Relaxed structures from a DFT study of one NO molecule in organosilicate glass (SiCOH) with one methyl group to each Si (modelled as Si22C22O33H66)

They can include metastable forms, forms that only their symmetry keeps from distorting, and reference structures, such as a clean host or a free molecule. Many lattices were held, and may come from another functional. Learned potentials proposed many of the starting structures, and made any amorphous part.

A cell of the film with one added NO (22 C, 66 H, 1 N, 34 O and 22 Si atoms, net moment 1 μB), relaxed in r2SCAN+rVV10:
145
Lattice="11.0894 -0.0019 -0.0105 -0.0254 12.0279 0.3979 -0.02 0.3939 12.4046" pbc="T T T"
C 5.863 2.084 0.083
H 1.004 1.73 0.265
O 1.28 7.044 0.307
C 0.822 2.801 0.396
O 5.571 4.876 0.551
H 10.875 2.917 0.711
O 6.139 7.398 0.959
H 6.239 1.892 1.093
O 3.528 3.315 1.128
Si 6.336 9.023 1.103
O 3.667 6.588 1.215
Si 5.218 6.17 1.481
H 3.958 9.513 1.474
Si 1.995 3.467 1.644
Si 2.097 6.556 1.633
H 8.885 2.472 1.839
H 9.327 4.188 1.779
H 10.047 7.138 1.845
O 7.73 9.271 1.928
O 1.671 5.029 1.993
C 4.883 9.727 2.022
H 4.966 10.813 2.132
H 10.577 12.05 2.123
H 7.67 3.711 2.176
H 8.518 6.306 2.164
H 0.836 10.915 2.2
C 8.725 3.447 2.314
H 7.481 0.079 2.463
C 9.279 6.957 2.602
H 0.945 0.411 2.711
H 1.981 8.705 2.815
C 0.255 11.631 2.794
O 1.875 2.647 3.043
H 4.789 9.295 3.026
C 1.787 7.659 3.071
Si 8.53 8.543 3.143
C 5.452 5.783 3.267
H 6.116 0.663 3.442
H 9.741 6.421 3.435
H 0.762 7.595 3.445
H 4.825 4.925 3.54
H 6.485 5.538 3.535
O 9.708 9.52 3.651
C 6.976 12.047 3.845
H 5.15 6.633 3.889
H 2.462 7.398 3.894
H 6.64 11.014 3.978
Si 9.155 3.377 4.105
Si 10.547 10.786 4.212
O 10.759 3.314 4.322
O 7.45 8.298 4.345
Si 1.219 2.895 4.518
H 4.222 1.275 4.746
Si 8.159 0.502 4.793
O 8.434 2.1 4.788
O 8.591 4.696 4.867
H 2.141 5.151 4.859
H 3.681 11.621 5.011
O 9.56 11.779 5.029
C 3.912 0.4 5.327
O 1.296 1.483 5.318
O 0.572 10.229 5.264
C 2.172 4.203 5.407
H 3.223 3.903 5.496
H 10.372 7.387 5.542
N 5.955 3.078 5.559
H 0.134 5.843 5.704
Si 7.32 8.129 5.957
C 10.445 6.469 6.136
H 4.878 7.949 6.112
Si 8.849 5.546 6.228
H 5.408 9.645 6.17
Si 2.394 0.774 6.297
H 1.797 7.889 6.341
H 4.735 12.131 6.349
H 1.798 4.367 6.423
O 7.598 6.582 6.388
C 5.64 8.629 6.506
O 6.098 3.528 6.626
O 8.472 9.072 6.615
O 7.466 12.156 6.624
Si 0.91 10.12 6.852
H 10.776 6.747 7.142
C 1.937 8.618 7.144
H 2.999 8.874 7.19
O 1.723 11.449 7.32
O 2.732 1.781 7.536
O 8.855 4.508 7.479
H 5.569 8.61 7.599
O 10.632 10.077 7.718
H 3.225 6.168 7.891
H 4.624 5.094 8.026
Si 9.147 9.531 8.008
O 9.017 1.19 8.097
H 1.656 8.138 8.086
Si 7.769 12.186 8.22
H 5.853 1.564 8.334
C 3.957 5.75 8.591
C 6.261 0.626 8.724
O 0.406 1.807 8.75
O 8.246 10.693 8.685
Si 1.987 2.089 8.958
H 4.556 6.577 8.985
O 9.185 8.279 9.017
H 5.465 11.883 9.012
Si 8.891 4.592 9.107
Si 9.978 1.72 9.297
O 2.176 3.663 9.317
H 6.807 5.843 9.377
H 6.517 4.105 9.489
O 9.913 5.793 9.514
O 9.479 3.209 9.714
H 3.219 8.714 9.709
H 6.449 0.755 9.795
C 7.208 4.905 9.774
Si 3.091 4.849 9.942
Si 9.897 7.306 10.102
C 2.721 0.991 10.246
H 3.801 1.159 10.31
O 0.359 7.782 10.268
H 2.535 11.973 10.357
C 9.878 0.596 10.757
O 2.132 5.867 10.778
C 3.023 8.605 10.779
H 7.21 4.976 10.867
H 10.18 11.613 10.886
O 4.138 4.168 10.985
H 8.853 0.521 11.137
Si 1.679 7.392 11.129
H 2.291 1.147 11.239
H 2.749 9.591 11.172
H 7.3 9.794 11.246
H 3.949 8.292 11.272
H 5.564 10.147 11.27
H 10.509 0.954 11.575
H 7.917 7.22 11.552
C 8.992 7.361 11.69
H 6.704 2.629 11.828
H 0.905 3.69 11.829
C 6.49 10.214 11.85
H 6.707 11.279 11.996
H 5.305 1.583 12.155
H 9.141 8.31 12.215
H 9.351 6.56 12.343
Si 4.727 3.941 12.48

A cell of the film with one added NO (22 C, 66 H, 1 N, 34 O and 22 Si atoms, net moment 1 μB), relaxed in r2SCAN+rVV10:
145
Lattice="11.0894 -0.0019 -0.0105 -0.0254 12.0279 0.3979 -0.02 0.3939 12.4046" pbc="T T T"
C 5.833 2.051 0.095
H 0.941 1.753 0.273
O 1.319 7.088 0.28
C 0.783 2.83 0.381
O 5.555 4.848 0.542
H 10.836 2.977 0.686
O 6.172 7.359 0.95
H 6.199 1.855 1.108
O 3.494 3.311 1.111
Si 6.364 8.987 1.083
O 3.687 6.596 1.213
H 3.983 9.489 1.424
Si 5.229 6.148 1.473
Si 1.964 3.491 1.625
Si 2.112 6.582 1.614
H 9.286 4.189 1.806
H 8.878 2.466 1.858
H 10.058 7.116 1.871
O 7.748 9.247 1.921
O 1.663 5.059 1.962
C 4.904 9.702 1.98
H 4.993 10.788 2.082
H 10.498 12.062 2.128
H 7.637 3.679 2.193
H 8.523 6.294 2.175
H 0.792 10.969 2.187
C 8.696 3.436 2.336
C 9.284 6.938 2.622
H 0.867 0.464 2.7
H 1.995 8.729 2.802
C 0.197 11.665 2.789
H 7.464 12.079 2.869
O 1.832 2.68 3.028
H 4.796 9.278 2.986
C 1.8 7.682 3.054
Si 8.54 8.531 3.148
C 5.463 5.756 3.257
H 6.109 0.628 3.429
H 0.775 7.617 3.428
H 4.823 4.908 3.532
H 6.492 5.497 3.524
H 9.736 6.399 3.457
O 9.717 9.508 3.653
C 6.972 12.018 3.846
H 5.173 6.609 3.882
H 2.475 7.417 3.876
H 6.639 10.983 3.975
Si 9.122 3.361 4.128
Si 10.534 10.791 4.213
O 10.727 3.313 4.345
O 7.451 8.306 4.347
Si 1.196 2.914 4.514
Si 8.139 0.48 4.806
H 4.281 1.41 4.826
O 8.414 2.074 4.797
O 8.55 4.675 4.896
H 2.094 5.178 4.851
H 3.758 11.765 4.971
O 9.539 11.75 5.061
O 0.588 10.247 5.241
C 3.959 0.499 5.343
O 1.304 1.497 5.304
C 2.14 4.231 5.398
H 3.195 3.949 5.485
H 10.361 7.371 5.545
O 5.74 3.481 5.736
H 0.105 5.817 5.682
Si 7.332 8.148 5.96
C 10.433 6.449 6.132
H 4.893 8.009 6.122
Si 8.826 5.547 6.24
H 5.448 9.698 6.198
Si 2.409 0.807 6.288
H 1.789 7.886 6.318
H 1.764 4.389 6.414
O 7.583 6.596 6.391
H 4.762 12.194 6.373
C 5.665 8.675 6.523
O 8.508 9.069 6.605
O 7.431 12.135 6.631
N 6.186 3.244 6.786
Si 0.94 10.133 6.826
H 10.783 6.716 7.134
C 1.956 8.621 7.11
H 3.021 8.865 7.13
O 1.767 11.456 7.284
O 2.709 1.805 7.543
O 8.807 4.531 7.509
H 5.597 8.643 7.616
O 10.667 10.092 7.702
H 3.236 6.115 7.863
H 4.619 5.019 8.016
Si 9.186 9.537 7.995
O 8.953 1.211 8.108
H 1.689 8.156 8.063
Si 7.743 12.167 8.226
H 5.751 1.433 8.4
C 3.962 5.698 8.569
O 0.36 1.825 8.713
O 8.28 10.689 8.677
C 6.222 0.512 8.757
H 4.576 6.522 8.947
Si 1.94 2.096 8.954
O 9.232 8.282 9.002
H 5.472 11.726 9.043
Si 8.883 4.617 9.137
Si 9.941 1.733 9.29
O 2.134 3.664 9.335
O 9.941 5.796 9.519
H 6.834 5.915 9.466
H 6.51 4.182 9.565
O 9.454 3.22 9.727
H 3.287 8.682 9.669
H 6.423 0.629 9.826
C 7.224 4.963 9.845
Si 3.091 4.828 9.937
Si 9.951 7.316 10.089
C 2.642 0.978 10.242
O 0.418 7.784 10.228
H 3.727 1.114 10.306
H 2.424 11.965 10.357
C 9.869 0.601 10.745
C 3.089 8.596 10.741
O 2.171 5.87 10.787
H 7.251 5.023 10.938
H 10.171 11.62 10.865
O 4.137 4.127 10.968
H 8.849 0.521 11.138
Si 1.729 7.405 11.107
H 2.832 9.592 11.116
H 2.218 1.15 11.236
H 4.009 8.274 11.239
H 7.35 9.736 11.232
H 5.618 10.108 11.241
H 10.509 0.957 11.557
H 8 7.256 11.585
C 9.079 7.398 11.695
H 6.681 2.595 11.848
H 0.885 3.697 11.806
C 6.54 10.166 11.828
H 6.768 11.228 11.975
H 5.276 1.553 12.159
H 9.245 8.352 12.205
H 9.452 6.603 12.349
Si 4.707 3.915 12.474

A cell of the film with one added NO (22 C, 66 H, 1 N, 34 O and 22 Si atoms, net moment 1 μB), relaxed in r2SCAN+rVV10:
145
Lattice="11.0894 -0.0019 -0.0105 -0.0254 12.0279 0.3979 -0.02 0.3939 12.4046" pbc="T T T"
C 5.825 2.117 0.136
Si 4.713 3.582 0.121
H 0.997 1.742 0.288
O 1.247 7.081 0.338
C 0.82 2.817 0.386
O 5.541 4.914 0.579
H 10.862 2.95 0.656
O 6.094 7.44 0.989
H 6.198 1.928 1.147
Si 6.294 9.065 1.134
O 3.501 3.358 1.185
O 3.63 6.609 1.26
Si 5.186 6.205 1.515
H 3.918 9.547 1.532
Si 1.954 3.496 1.664
Si 2.056 6.582 1.665
H 9.409 4.242 1.839
H 8.944 2.531 1.868
H 10.027 7.195 1.855
O 7.697 9.313 1.943
O 1.616 5.056 2.01
C 4.849 9.767 2.068
H 10.647 12.079 2.128
H 7.73 3.783 2.157
H 8.504 6.36 2.191
H 0.866 10.901 2.233
H 4.93 10.854 2.173
C 8.774 3.506 2.341
H 7.462 0.122 2.469
C 9.266 7.016 2.619
H 1.012 0.403 2.732
C 0.302 11.64 2.813
H 1.923 8.727 2.857
O 1.801 2.673 3.056
C 1.746 7.677 3.109
H 4.768 9.338 3.075
Si 8.51 8.6 3.159
C 5.446 5.804 3.294
H 6.087 0.651 3.463
H 6.489 5.59 3.547
H 9.734 6.485 3.451
H 0.728 7.596 3.495
H 4.849 4.922 3.56
O 9.677 9.591 3.663
H 5.123 6.631 3.936
H 2.434 7.421 3.924
C 6.966 12.064 3.853
H 6.663 11.02 3.978
Si 9.133 3.418 4.147
Si 10.544 10.838 4.226
O 10.727 3.329 4.422
O 7.435 8.347 4.364
Si 1.195 2.917 4.553
Si 8.146 0.544 4.795
H 4.248 1.28 4.776
O 8.362 2.152 4.796
O 8.565 4.744 4.895
H 2.111 5.176 4.864
H 3.678 11.634 5.016
O 9.572 11.875 5.006
C 3.92 0.402 5.342
O 1.307 1.501 5.34
O 0.538 10.261 5.301
C 2.171 4.229 5.41
H 3.226 3.938 5.457
H 10.389 7.383 5.571
H 0.126 5.832 5.785
Si 7.319 8.189 5.977
N 5.941 2.94 6.051
O 5.854 4.089 6.233
C 10.438 6.479 6.188
H 4.883 8.003 6.166
H 5.403 9.703 6.18
Si 2.407 0.793 6.313
Si 8.825 5.585 6.263
H 1.805 7.931 6.345
H 1.834 4.39 6.439
O 7.593 6.645 6.414
H 4.735 12.112 6.365
C 5.645 8.696 6.537
O 8.485 9.127 6.619
O 7.481 12.16 6.627
Si 0.901 10.152 6.883
H 10.755 6.777 7.191
C 1.922 8.643 7.166
H 2.982 8.898 7.248
O 1.728 11.475 7.344
O 2.763 1.809 7.541
O 8.791 4.543 7.511
H 5.584 8.7 7.631
O 10.633 10.113 7.766
H 3.285 6.275 7.962
Si 9.143 9.567 8.027
O 9.049 1.211 8.075
H 4.687 5.209 8.128
H 1.616 8.143 8.089
Si 7.786 12.22 8.221
H 5.899 1.631 8.348
C 6.294 0.688 8.739
O 0.425 1.884 8.72
C 3.992 5.846 8.681
O 8.24 10.725 8.709
Si 2.006 2.154 8.948
O 9.159 8.298 9.017
H 5.484 11.957 9.035
Si 8.861 4.605 9.139
H 4.569 6.668 9.118
Si 10.004 1.749 9.276
O 2.2 3.733 9.281
H 6.765 5.824 9.457
O 9.874 5.814 9.546
H 6.502 4.081 9.569
O 9.473 3.221 9.718
H 3.179 8.748 9.738
H 6.496 0.815 9.808
C 7.188 4.89 9.842
Si 3.082 4.906 9.975
Si 9.851 7.332 10.122
C 2.72 1.074 10.263
H 3.808 1.199 10.294
O 0.308 7.809 10.308
H 2.484 12.054 10.423
C 9.948 0.597 10.716
O 2.092 5.902 10.803
C 2.971 8.648 10.807
H 10.302 11.638 10.827
H 7.213 4.958 10.934
O 4.091 4.194 11.035
H 8.926 0.463 11.088
Si 1.636 7.426 11.158
H 2.683 9.634 11.187
H 2.325 1.292 11.258
H 3.895 8.349 11.314
H 7.241 9.838 11.272
H 5.505 10.193 11.305
H 10.557 0.969 11.544
H 7.835 7.284 11.518
C 8.908 7.409 11.688
H 0.945 3.684 11.814
H 6.669 2.658 11.883
C 6.434 10.258 11.88
H 6.654 11.323 12.027
H 5.268 1.616 12.209
H 9.056 8.361 12.207
H 9.229 6.61 12.362

A cell of the film with one added NO (22 C, 66 H, 1 N, 34 O and 22 Si atoms, net moment 1 μB), relaxed in r2SCAN+rVV10:
145
Lattice="11.0894 -0.0019 -0.0105 -0.0254 12.0279 0.3979 -0.02 0.3939 12.4046" pbc="T T T"
C 5.843 2.12 0.112
H 0.982 1.765 0.287
O 1.271 7.093 0.328
C 0.806 2.839 0.404
O 5.553 4.913 0.572
H 10.856 2.966 0.706
O 6.125 7.434 0.982
H 6.214 1.928 1.123
O 3.506 3.357 1.148
Si 6.322 9.059 1.128
O 3.653 6.625 1.245
Si 5.204 6.206 1.506
H 3.943 9.543 1.497
H 10.573 0.053 1.747
Si 1.971 3.509 1.658
Si 2.081 6.597 1.655
H 9.333 4.23 1.813
H 8.892 2.514 1.863
H 10.028 7.174 1.867
O 1.647 5.07 2.006
O 7.715 9.307 1.954
C 4.867 9.762 2.044
H 4.947 10.85 2.15
H 7.672 3.751 2.188
H 8.5 6.342 2.187
H 0.813 10.955 2.224
C 8.726 3.488 2.338
H 7.465 0.104 2.49
C 9.262 6.991 2.626
H 0.914 0.454 2.73
H 1.971 8.742 2.845
C 0.229 11.668 2.816
H 4.773 9.335 3.05
O 1.844 2.689 3.056
C 1.771 7.696 3.097
Si 8.515 8.578 3.169
C 5.448 5.815 3.289
H 6.097 0.685 3.465
H 9.725 6.455 3.456
H 0.746 7.635 3.469
H 4.833 4.949 3.563
H 6.485 5.581 3.552
O 9.693 9.551 3.681
H 5.14 6.659 3.915
H 2.444 7.429 3.92
C 6.958 12.072 3.871
H 6.625 11.039 4.005
Si 9.138 3.411 4.133
Si 10.529 10.822 4.237
O 10.741 3.352 4.364
O 7.433 8.332 4.37
Si 1.204 2.936 4.539
Si 8.14 0.534 4.818
H 4.227 1.296 4.77
O 8.414 2.131 4.803
O 8.564 4.725 4.896
H 2.123 5.194 4.873
H 3.661 11.65 5.028
O 9.541 11.811 5.058
C 3.904 0.424 5.348
O 1.293 1.522 5.335
O 0.56 10.27 5.286
C 2.162 4.246 5.42
H 3.215 3.951 5.499
H 10.356 7.415 5.557
N 5.88 3.107 5.678
H 0.115 5.87 5.72
Si 7.307 8.167 5.982
H 4.866 7.989 6.149
C 10.43 6.499 6.154
H 5.397 9.686 6.199
Si 2.388 0.812 6.316
Si 8.831 5.58 6.254
H 1.794 4.408 6.438
O 7.583 6.62 6.416
H 1.781 7.927 6.366
H 4.721 12.141 6.37
C 5.63 8.67 6.537
O 8.463 9.109 6.633
O 6.083 3.562 6.732
O 7.449 12.192 6.65
Si 0.9 10.162 6.874
H 10.764 6.779 7.157
C 1.927 8.659 7.165
H 2.99 8.913 7.204
O 1.71 11.491 7.342
O 8.837 4.547 7.508
O 2.731 1.823 7.551
H 5.564 8.654 7.631
O 10.622 10.114 7.74
H 3.227 6.23 7.923
Si 9.138 9.566 8.027
O 9.018 1.221 8.111
H 4.629 5.16 8.057
H 1.65 8.184 8.111
Si 7.764 12.221 8.244
H 5.852 1.601 8.386
C 3.956 5.809 8.624
O 8.237 10.725 8.707
C 6.264 0.66 8.764
O 0.403 1.858 8.759
Si 1.984 2.14 8.97
H 4.55 6.635 9.028
O 9.177 8.308 9.03
Si 8.88 4.626 9.137
H 5.468 11.916 9.055
Si 9.977 1.755 9.31
O 2.173 3.716 9.321
H 6.794 5.872 9.409
H 6.511 4.134 9.542
O 9.906 5.825 9.544
O 9.468 3.239 9.735
H 3.21 8.755 9.73
H 6.464 0.78 9.834
C 7.201 4.939 9.814
Si 3.084 4.896 9.963
Si 9.889 7.341 10.122
C 2.716 1.05 10.266
H 3.798 1.206 10.318
O 0.349 7.82 10.289
H 2.514 12.03 10.396
C 9.888 0.624 10.764
O 2.124 5.908 10.805
C 3.013 8.648 10.8
H 7.21 5.022 10.905
H 10.209 11.648 10.892
O 4.124 4.202 11.005
H 8.862 0.53 11.137
Si 1.67 7.434 11.151
H 2.74 9.634 11.191
H 2.298 1.229 11.261
H 3.939 8.335 11.294
H 7.294 9.838 11.275
H 5.556 10.188 11.294
H 10.507 0.989 11.589
H 7.902 7.278 11.563
C 8.978 7.411 11.707
H 0.904 3.716 11.834
H 6.687 2.666 11.861
C 6.481 10.255 11.878
H 6.695 11.319 12.029
H 5.287 1.619 12.181
H 9.132 8.361 12.228
H 9.324 6.609 12.367
Si 4.709 3.979 12.503

A cell of the film with one added NO (22 C, 66 H, 1 N, 34 O and 22 Si atoms, net moment 1 μB), relaxed in r2SCAN+rVV10:
145
Lattice="11.7805 -0.0868 0.4694 -0.0951 12.0112 -0.5051 0.4679 -0.5009 11.1745" pbc="T T T"
O 1.019 5.566 0.12
O 10.829 7.187 0.156
O 0.882 10.692 0.275
C 10.542 0.24 0.577
H 11.013 1.228 0.576
H 7.867 9.463 0.586
Si 2.469 10.788 0.641
H 10.035 3.423 0.785
Si 2.511 5.681 0.779
H 2.715 1.211 0.87
H 5.485 8.821 0.898
H 9.31 5.013 1.043
C 8.712 8.924 1.025
O 2.756 7.241 1.133
H 7.194 11.704 1.083
O 7.065 2.739 1.195
H 4.196 0.529 1.516
C 9.581 4.075 1.54
H 10.207 0.031 1.599
C 3.105 0.48 1.584
H 8.307 8.063 1.567
H 5.607 7.27 1.733
H 9.192 9.591 1.745
C 5.257 8.305 1.836
O 2.77 9.774 1.874
H 0.822 1.656 2.12
H 2.555 3.565 2.065
C 6.744 11.843 2.071
Si 3.433 8.308 2.172
Si 8.108 3.285 2.334
H 10.361 4.308 2.269
C 2.706 4.627 2.279
H 6.346 10.886 2.417
H 6.005 0.529 2.454
H 2.811 0.779 2.594
H 3.735 4.737 2.643
H 5.84 8.774 2.635
C 0.166 2.128 2.852
H 0.399 3.196 2.89
H 6.92 5.369 2.937
H 10.915 1.94 2.977
H 11.259 9.118 3.001
H 2.027 4.915 3.087
O 8.594 1.98 3.203
O 9.226 11.564 3.44
C 7.187 4.44 3.454
Si 8.05 0.552 3.751
H 6.263 3.968 3.804
H 9.791 8.509 3.792
C 3.042 7.844 3.919
C 10.682 9.127 3.933
H 1.96 7.744 4.068
H 3.405 11.195 4.122
O 11.113 5.864 4.195
H 3.508 6.89 4.186
H 7.774 4.699 4.342
H 4.669 0.498 4.46
Si 0.283 1.386 4.522
Si 10.281 10.843 4.456
O 11.657 11.707 4.476
H 3.411 8.598 4.624
H 11.292 8.655 4.71
N 10.124 5.852 4.811
H 7.491 8.815 4.941
H 4.041 4.818 5.056
C 4.072 -0.065 5.184
O 7.328 0.775 5.195
O 1.754 1.591 5.169
H 0.85 4.636 5.332
H 6.69 10.349 5.317
H 1.386 9.847 5.373
H 4.666 11.431 5.355
H 5.502 5.498 5.797
C 7.155 9.462 5.76
O 10.936 2.019 5.907
C 4.541 5.018 6.009
O 9.618 10.872 5.955
Si 2.935 1.025 6.134
H 1.744 5.809 6.309
H 6.387 8.918 6.318
O 6.247 2.853 6.42
C 1.162 4.883 6.352
H 7.637 6.593 6.419
C 1.085 9.648 6.407
Si 7.193 1.559 6.595
H 3.925 5.722 6.573
H 1.249 8.586 6.61
O 3.67 2.346 6.724
H 1.817 4.076 6.691
Si 8.589 9.952 6.821
Si 4.828 3.459 6.944
H 11.79 9.75 6.953
O 8.622 2.021 7.148
H 8.267 5.154 7.226
Si 10.206 2.289 7.326
O 9.418 8.66 7.332
O 2.289 0.208 7.384
C 7.969 6.195 7.383
O 10.356 3.875 7.645
O 10.817 6.461 7.619
Si 1.996 10.752 7.561
O 6.493 0.571 7.681
H 5.236 7.797 7.821
Si 11.485 5 7.921
O 3.464 10.132 7.916
Si 9.4 7.182 8.007
H 7.119 6.206 8.07
O 8.104 10.808 8.127
H 10.758 0.215 8.511
O 4.9 3.78 8.535
H 1.412 7.658 8.525
C 10.888 1.285 8.698
C 5.36 8.173 8.84
H 11.955 1.474 8.854
H 7.612 3.761 8.91
H 2.744 6.528 8.853
O 1.177 10.99 8.943
Si 6.987 -0.195 9.03
H 6.433 8.25 9.046
Si 4.537 9.806 9.095
O 5.646 10.998 9.125
H 2.05 2.923 9.228
C 1.927 7.098 9.312
H 2.909 1.396 9.461
O 11.896 4.872 9.496
H 4.947 7.419 9.519
H 10.361 1.53 9.625
O 9.367 7.355 9.625
C 2.757 2.395 9.877
Si 4.333 3.339 9.998
C 7.911 3.713 9.959
H 9.003 3.662 9.992
H 2.366 7.816 10.009
O 7.513 0.863 10.13
Si 0.743 5.961 10.154
O 11.245 9.107 10.307
H 7.608 4.657 10.429
O 3.795 9.785 10.53
O 5.478 2.45 10.74
Si 12.087 10.443 10.704
Si 7.101 2.297 10.81
O 4.086 4.719 10.84
Si 10.305 7.891 10.85
H 2.269 2.297 10.854
H 10.131 -0.225 11.1

A cell of the film with one added NO (22 C, 66 H, 1 N, 34 O and 22 Si atoms, net moment 1 μB), relaxed in r2SCAN+rVV10:
145
Lattice="11.7805 -0.0868 0.4694 -0.0951 12.0112 -0.5051 0.4679 -0.5009 11.1745" pbc="T T T"
O 1.114 5.639 0.047
O 6.244 6.94 0.016
O 0.801 10.973 0.246
H 10.741 1.308 0.441
C 10.342 0.29 0.467
Si 2.626 5.658 0.665
N 5.927 6.068 0.723
H 7.853 9.292 0.693
Si 2.367 10.833 0.661
O 3.046 7.181 1.031
H 7.39 11.779 0.99
H 3.202 1.167 1.119
C 8.768 8.838 1.086
O 7.287 2.752 1.201
H 10.303 3.619 1.155
H 9.379 5.12 1.237
H 10.008 0.086 1.49
H 5.491 9.026 1.516
H 8.479 7.952 1.662
C 9.675 4.233 1.809
O 2.44 9.64 1.761
H 9.227 9.555 1.769
C 3.201 0.357 1.855
H 2.623 3.503 1.88
H 0.762 1.367 1.992
H 4.247 0.126 2.077
C 2.777 4.555 2.135
Si 3.237 8.291 2.219
H 6.453 10.936 2.243
H 6.155 0.599 2.284
Si 8.187 3.331 2.437
C 5.031 8.68 2.446
C 6.969 -0.112 2.452
H 3.796 4.645 2.532
H 0.512 3.006 2.627
H 10.304 4.577 2.637
C 0.186 1.965 2.7
H 2.737 0.712 2.777
H 5.589 7.804 2.794
H 10.916 1.84 2.876
H 2.076 4.815 2.933
H 6.91 5.37 3.014
H 11.282 9.072 3.09
H 5.143 9.465 3.203
O 8.652 2.021 3.313
O 9.277 11.553 3.405
C 7.139 4.419 3.509
Si 8.105 0.548 3.728
H 1.453 7.466 3.746
H 6.191 3.928 3.752
C 2.528 7.662 3.806
H 9.773 8.502 3.829
C 10.671 9.101 4
H 3.029 6.734 4.099
H 3.444 11.115 4.257
Si 0.315 1.368 4.427
H 4.739 0.388 4.546
H 7.644 4.636 4.456
Si 10.277 10.835 4.476
O 11.65 11.7 4.537
H 2.695 8.385 4.61
H 11.238 8.627 4.807
H 7.479 8.871 4.86
O 1.814 1.578 5.012
H 4.118 4.919 5.069
H 0.672 4.992 5.125
O 7.329 0.661 5.161
C 4.098 -0.107 5.28
H 1.269 9.917 5.361
H 6.586 10.306 5.37
H 4.644 11.436 5.528
C 7.122 9.425 5.737
O 11.031 2.121 5.785
H 5.517 5.572 5.942
O 9.552 10.889 5.945
Si 2.913 1.05 6.086
C 1.113 5.025 6.128
C 4.563 5.049 6.061
O 6.203 2.787 6.231
H 1.761 5.905 6.173
H 1.727 4.128 6.252
H 6.412 8.784 6.266
H 7.713 6.518 6.395
C 1.035 9.686 6.404
Si 7.221 1.564 6.494
H 1.289 8.639 6.589
O 3.623 2.389 6.671
H 3.897 5.682 6.653
Si 8.542 9.939 6.803
O 8.654 2.147 6.907
Si 4.852 3.426 6.877
H 11.733 9.698 6.998
Si 10.239 2.351 7.179
O 2.164 0.292 7.315
O 9.405 8.666 7.302
H 8.243 5.141 7.367
C 7.979 6.201 7.41
Si 1.899 10.852 7.532
O 10.421 3.914 7.576
O 6.596 0.666 7.694
O 10.828 6.509 7.655
Si 11.542 5.053 7.833
H 5.081 7.926 7.808
O 3.38 10.292 7.928
H 7.093 6.307 8.043
Si 9.401 7.208 8.018
O 8.036 10.757 8.123
H 10.848 0.213 8.21
C 10.83 1.26 8.526
O 5.064 3.634 8.473
H 1.445 7.786 8.515
H 7.966 3.57 8.848
H 2.807 6.68 8.797
C 5.276 8.314 8.813
H 11.839 1.53 8.851
H 6.36 8.396 8.947
O 1.041 11.096 8.884
Si 6.999 -0.162 9.034
Si 4.46 9.948 9.094
O 5.58 11.134 9.101
H 2.258 2.575 9.217
C 1.972 7.204 9.276
H 10.161 1.333 9.388
O 12.068 4.885 9.374
H 3.276 1.167 9.542
H 4.911 7.573 9.53
O 9.348 7.426 9.629
C 3.015 2.169 9.896
C 8.239 3.579 9.905
Si 4.499 3.256 9.951
H 9.318 3.406 9.97
H 2.389 7.9 10.009
Si 0.824 5.997 10.06
O 7.601 0.821 10.165
H 8.05 4.586 10.283
O 11.25 9.139 10.355
O 3.718 9.924 10.532
O 4.133 4.673 10.676
Si 11.984 10.56 10.667
Si 7.305 2.295 10.826
O 5.694 2.536 10.78
Si 10.327 7.892 10.848
H 2.55 2.073 10.883
H 9.943 -0.261 10.977
O 11.329 6.658 11.219
